Li diffusing by the vacancy mechanism in Ti2CN in I4_1/amd (atomically ordered alloy, impurity substituting for titanium and paired with a vacant titanium site) was studied in DFT-r2SCAN, where its Bader charge of Li (at the transition state) equals 0.86 e, its magnetic moment of Li (at the transition state) equals 0 μB, its relaxation volume (at the transition state) equals 3.1 Å³, its shortest Li-N distance (at the transition state) equals 2.03 Å, its shortest Li-C distance (at the transition state) equals 2.04 Å and its shortest Li-Ti distance (at the transition state) equals 2.45 Å.
An O atom (bonded to 1 Ga and 2 Zn; 3.03 Å from the defect) at interstitial H (charge -1; as H on metal; nearest metals Zn at 1.7 Å, Ga at 1.7 Å, Zn at 2.7 Å, Zn at 3.0 Å and Zn at 3.1 Å) in amorphous gallium zinc oxide with an atomic Ga:Zn ratio of 1:2 was studied in HSE06 on r²SCAN geometries (remark: such values missed their lab check; a learned potential made the glass; usually not the lowest form at this charge), where its quadrupole coupling C_Q of ¹⁷O equals 5.22 MHz.
Within DFT-PBEsol, Mn_5 on O-terminated TiN(111), O filling every site of the next N layer (putative global minimum, unreacted with the surface) (remark: the same calculation in r2SCAN+rVV10 missed its lab check; an idealized termination) is found to have a binding energy per atom against isolated adatoms (positive if bound) of -0.21 eV, an energy to detach one atom as an isolated adatom of -0.29 eV, a binding energy per atom against free atoms (positive if bound) of 2.81 eV and an energy to split into adsorbed clusters of 3 and 2 atoms of 0.01 eV.
The band of the wag of CH2 bonded to two C (one mode per cell) at the reacting site after the step O-H* + Si(nPr)Cl3 → O-Si(nPr)Cl2* + HCl on hydroxylated α-Al2O3(0001), with 15.3 bridging OH per nm² (1.4 nm² cell) was studied in rev-vdW-DF2 (remark: not checked against measurements; the product may have lower forms), where its infrared intensity (per cell, field normal to the surface) equals 0.1 km/mol.
the gas-phase protolysis Cu(P(CH3)3)(acac) + HI → Cu(P(CH3)3)I + Hacac (Hacac: acetylacetone (enol), acac: acetylacetonate) was studied in PW6B95-D3(BJ)//ωB97X-D3(BJ) (remark: the same calculation in ωB97M-V missed its lab check on transition metals' reaction enthalpies), where its reaction enthalpy at 298 K equals -78.2 kJ/mol.
Within r²SCAN+rVV10, the band of the antisymmetric C-H stretch of CH3 bonded to three Mo (one mode per cell) at the reacting site after the step Pt(MeCp)Me3 → Pt(MeCp)Me2* + Me* on bare Mo(110) (1.1 nm² cell) (remark: such values missed their lab check in r2SCAN+rVV10; other bonds also changed, which the equation doesn't show; the product may have lower forms) is found to have a harmonic wavenumber of 2706 cm-1, an anharmonic wavenumber (Morse estimate) of 2557 cm-1 and a harmonic wavenumber with D in place of H of 1992 cm-1.
the gas-phase reaction CH2CCHNCH2 → CH2CCH + CH2N was studied in a collision-limit estimate on ωB97M(2)//PBE0-D3(BJ) with Lindemann falloff (remark: not checked against measurements), where its log10 of an upper bound on the rate constant in s⁻¹ (300 °C, in 100 Pa of N2) equals -6.4.
Within HISS, interstitial C complexed with O in an interstitial position (C(i)–O(i)) in 4H-SiC (net spin moment: 1 μB for charge +1, 0 μB for charge 0) (remark: from an extrapolated curve; such barriers missed their lab check, and real ones can be far lower) is found to have a classical capture barrier from the configuration-coordinate curves (hole capture at charge 0) of 0.83 eV.
Within r²SCAN on r²SCAN+rVV10 geometries, a freestanding (010)-oriented antipolar Pbca ZrO2 thin film with a thickness of 5 cation layers (Miller indices referred to a 10.1 × 5.3 × 5.1 Å cell, clean surface) (remark: not checked against measurements; it may have no barrier to the lower form; only metastable) is found to have a surface energy (mean of both faces) of 1.72 J/m2, an energy relative to the bulk monoclinic (P21/c) phase of 590.4 meV per cation and a magnitude of the difference between its faces' vacuum levels of 0.00 eV.
An O atom (in a molecule with no bond to the surface; bonded to H and C; accepting an H bond from O, donating an H bond to O) of intact adsorbed iPrOH on SiO2(0001) (α-quartz, 9.7 geminal silanols/nm²) (0.70 nm⁻² coverage) was studied in r²SCAN on r²SCAN+rVV10 geometries, where its Bader charge of O (ground state) equals -1.20 e, its Bader charge of O (with the core hole, counting its charge) equals -0.75 e and its adsorbate's gain of Bader electrons with the core hole (which overstates the charge transfer) equals 0.12.
Br-exchanged Ge(111):H (one H per top Ge atom) with 2.4 H per nm² converted to Br (surface unit cell of 1.25 nm²) was studied in HSE06//r²SCAN+rVV10 (remark: r2SCAN+rVV10 missed its lab check on level shifts), where its shift of the vacuum level from the unmodified surface (against the potential deep in the slab) equals 0.80 eV.
Within B3LYP-D4/C-PCM, HBr attack on a GeH2(OH)-SeGeH3 cluster representing GeSe with Ge–Se bond rupture in aqueous medium (3 more waters included explicitly, 1 mol dm⁻³ etchant with its components already associated, proceeds directly with no adduct) (remark: this method missed its lab check; the vibrations don't confirm a saddle) is found to have a Gibbs energy rise at 25 °C (between the two points that set ωB97M-V's barrier) of 74.2 kJ/mol.
Within optB88-vdW//rev-vdW-DF2, the reaction Rh(C2H4)2(Cp)* → Rh(cyclo[CCHCHCHCH])(C2H4)2* + H* on Rh(211) precovered with 11.2 H per nm² (1.78 nm² surface supercell) (remark: the same calculation in rev-vdW-DF2 missed its lab check on clean surfaces' barriers) is found to have an energy of the transition state relative to the gas-phase reactant of -1.29 eV.
Within DFT-PBEsol, the band of the antisymmetric Mo-F stretch of F bonded to Mo (mixed with the Mo-O stretch of OH bonded to Hf and Mo; one mode per cell) at the reacting site after the step O-MoF5* + H2O → O-MoF4(OH)* + HF (earlier: MoF6 binds at O-H and loses F as HF) on hydroxylated monoclinic HfO2(-111), with 2.3 terminal OH and 2.3 bridging OH per nm² (1.3 nm² cell) (remark: other bonds also changed, which the equation doesn't show; the product may have lower forms) is found to have a mean length of the stretching bonds of 1.875 Å.
Within PBE0-D3(BJ)//ωB97X-D3(BJ), gaseous Pd(MeCp)(allyl) (name: (allyl)(methylcyclopentadienyl)palladium) (remark: not checked against measurements) is found to have a vertical ionization energy of 6.94 eV, an adiabatic ionization energy of 6.60 eV, an adiabatic electron affinity (the anion is rearranged) of 0.49 eV and an anion vertical detachment energy (the anion is rearranged) of 1.04 eV.
(10-10) cleavage through a layer of substitutional Mo on Ta sites in TaN in P-6m2 (WC-type, 1/4 Mo per primitive surface cell (2.95 per nm²), neutral, cleavage plane between layers spaced 1.70 Å, one side N-terminated, the other Ta-terminated) was studied in DFT-r2SCAN (remark: r2SCAN probably overstates the clean faces' magnetism), where its rigid separation energy (rigidly separated, far apart) equals 6.254 J/m².
Within r²SCAN with HSE06 band edges, Au in an interstitial position (Au(i)) in ordered Hf0.5Zr0.5O2 in P2_1 (atomically ordered alloy) (remark: a lower state may be missing; the carriers may be the host's own; a charge may not be stable; a further charge may be stable) is found to have a highest stable charge of 4 e.
Within LAK on r²SCAN geometries, bulk AlP (F-43m) in which 3.12% of the aluminum sites are occupied by carbon (impurity density 7.6×10²⁰ cm⁻³) (periodic charge-neutral doping, pristine r2SCAN lattice constants, SOC not included) (remark: not checked against measurements; other states lie between the host-like edges) is found to have a calculated gap between the doped cell's filled and empty bands (at the sampled k-points) of 0.022 eV.
Within r²SCAN on HSE06 geometries, F at the O position complexed with a vacant Hf site (F(O)–Va(Hf)) in zircon-type HfSiO4 (charge 0, spin 1/2, about C1 symmetry, nucleus: F with 1 Si at 1.62 Å and 1 Hf at 2.46 Å, part of the defect, 3.14 Å from the atom with the most spin) (remark: this charge is never the stable one) is found to have a net spin on the atom (in its Voronoi cell) of 0.000 electrons.
Zn at a substitutional site complexed with H in an interstitial position (Zn(Si)–H(i)) in Si-I (most favourable atomic arrangement for each defect charge) was studied in DFT-r2SCAN, where its relaxation volume (charge -1, Fermi level at the valence band top) equals 9.1 Å³, its relaxation volume (charge -1, Fermi level at the conduction band bottom) equals 11.9 Å³, its slope of the formation energy with tensile biaxial strain in the (001) plane (charge -1, Fermi level at the valence band top, minimum over orientations) equals -75 meV/%, its slope of the formation energy with tensile biaxial strain in the (001) plane (charge -1, Fermi level at the valence band top, maximum over orientations) equals -59 meV/%, its slope of the formation energy with tensile strain under uniaxial stress along [110] (charge -1, Fermi level at the valence band top, minimum over orientations) equals -42 meV/% and its slope of the formation energy with tensile strain under uniaxial stress along [110] (charge -1, Fermi level at the valence band top, maximum over orientations) equals -24 meV/%.
SiCl4 adsorbed on Ni/Si-terminated NiSi(111) precovered with 1.9 acac per nm² (1.54 nm² cell, acac: acetylacetonate) was studied in rev-vdW-DF2, where its longest Cl-Si bond length within the adsorbate equals 2.04 Å.
Within transition-state theory on r²SCAN+rVV10, the P adatom on single-layer 1T-ZrS2 (remark: this method missed its lab check on barriers) is found to have a rate per path of hopping in the easiest direction (25 °C) of 1.6e+06 s⁻¹, a rate per path of hopping in the easiest direction (100 °C) of 2.6e+07 s⁻¹, a rate per path of hopping in the easiest direction (250 °C) of 6.5e+08 s⁻¹ and a rate per path of hopping in the easiest direction (400 °C) of 3.8e+09 s⁻¹.
Within DFT-r2SCAN, a Si dangling bond (backed by two O and one Si) with added OH near the interface of SiO2 on Si(001) (model 2) (0.9 angstroms inside the SiO2 (amorphous) from interface 1) (remark: one site in one model; shallow levels aren't counted; a lower structure may be missing) is found to have a stable charge across the gap of Si of 0.00 e.
an isolated slab with 6 metal-atom layers built from bulk P21/c ZrO2 in the (001) orientation (1 Sn (on Zr) per 54 Å² 2×1 cell, clean faces, dopants at the film centre) was studied in r²SCAN+rVV10 (remark: not checked against measurements), where its mean effective coordination number of Sn equals 5.7, its mean bond length of Sn equals 2.070 Å, its mean Bader charge of Sn equals 2.56 e and its mean change in the bond vectors far from the dopants equals 0.02 Å.
the Si–H bond-breaking reaction of silicon with HF in aqueous media (cluster model: Si(SiH3)3–H) (explicit solvation by 4 further H2O, 1 mol dm⁻³ etchant, by an associative mechanism) was studied in PBE0-D3(BJ)/SMD//B3LYP-D4 (remark: this method missed its lab check), where its Gibbs energy barrier at 25 °C (largest rise from the reactants or any minimum reached first) equals 89.0 kJ/mol and its log10 of the Eyring rate per bond in s⁻¹ (25 °C, 1 mol/L of etchant) equals -2.8.
Within HSE06 on r²SCAN geometries, an O atom (bonded to 1 In and 2 Ga; 3.50 Å from the defect) at an O vacancy holding one H (charge +1; as H on metal; the missing O was bonded to 2 Ga and 1 Zn; nearest metals Ga at 1.7 Å, Ga at 1.7 Å, Zn at 2.6 Å, Ga at 3.5 Å and Zn at 3.5 Å) in amorphous In-Ga-Zn oxide (In:Ga:Zn = 2:3:1) (remark: such values missed their lab check; a learned potential made the glass; includes a lasting rearrangement of the glass) is found to have a quadrupole coupling C_Q of ¹⁷O of -3.89 MHz.
Within ωB97M-V//ωB97X-D3(BJ), the gas-phase abstraction Cu(P(CH3)3)(acac) + OH → Cu(CH3C(O)CHC(CH2)O)(P(CH3)3) + H2O (acac: acetylacetonate) is found to have a Eckart tunneling factor at the highest transition state (100 °C) of 1, a Eckart tunneling factor at the highest transition state (200 °C) of 1, a Eckart tunneling factor at the highest transition state (300 °C) of 1 and a Eckart tunneling factor at the highest transition state (400 °C) of 1.
a single indium adatom at an A-type step, with its square microfacet, on Os(0001) was studied in r²SCAN+rVV10, where its energy at the step's foot relative to the terrace equals -1.177 eV.
Within G0W0@ωB97X-D3(BJ)//ωB97X-D3(BJ), gaseous B(CF3)Cl2 (name: dichloro(trifluoromethyl)borane) is found to have a binding energy of occupied level 7 (counted from the highest, with levels of like energy grouped) of 15.6 eV, a binding energy of occupied level 8 (counted from the highest, with levels of like energy grouped) of 16.0 eV, a binding energy of occupied level 9 (counted from the highest, with levels of like energy grouped) of 16.1 eV, a binding energy of occupied level 10 (counted from the highest, with levels of like energy grouped) of 17.0 eV and a binding energy of occupied level 11 (counted from the highest, with levels of like energy grouped) of 17.5 eV.
Within transition-state theory on RPBE with r²SCAN+rVV10's prefactor, a B adatom on Pt(111) (remark: the same calculation in r2SCAN+rVV10 missed its lab check on barriers) is found to have a rate per path of hopping in the easiest direction (25 °C) of 50000 s⁻¹, a rate per path of hopping in the easiest direction (100 °C) of 2.4e+06 s⁻¹, a rate per path of hopping in the easiest direction (250 °C) of 2e+08 s⁻¹ and a rate per path of hopping in the easiest direction (400 °C) of 2.3e+09 s⁻¹.
Within ωB97X-D3(BJ), the transition state for the gas-phase protolysis reaction Sn(CH3)3F + HF → Sn(CH3)2F2 + CH4 (along the singlet reaction coordinate) is found to have a H-C distance (forming bond) of 1.35 Å and a H-C Mayer bond order (forming bond) of 0.48.
An O atom (bonded to 2 In and 1 Zn; to 2 In, 1 Ga and 1 Zn without the defect; 2.78 Å from the defect) at interstitial H (charge -1; as H on metal; nearest metals Ga at 1.7 Å, Zn at 1.7 Å, Ga at 2.4 Å, In at 2.9 Å and In at 2.9 Å) in amorphous In-Ga-Zn-O (In:Ga:Zn = 3:2:1) was studied in DFT-r2SCAN (remark: not checked against measurements; a learned potential made the glass; usually not the lowest form at this charge; without the cell's charged background, about 0.2 eV higher per unit of positive charge; with the core hole its sign may differ), where its initial-state O 1s binding-energy shift (relative to its element's mean in the defect-free film) equals -0.20 eV and its initial-state O 1s binding-energy shift (relative to the same atom without the defect) equals -0.15 eV.